bare W(110), surface W atom (bonded to 10 W, and to O of the adsorbate; 0.1 Å above the adsorbate-free surface's top heavy atom) beside intact adsorbed BuOH, coverage 0.88 per nm² by RPBE ΔSCF on r2SCAN+rVV10 geometries (remark: its lab check passed, but had no case like this) -> core-level W 4f7/2 binding energy (from the Fermi level, calibrated to one measured line) 31.42 eV, core-level W 4f7/2 binding-energy shift (relative to the substrate's own line) 0.03 eV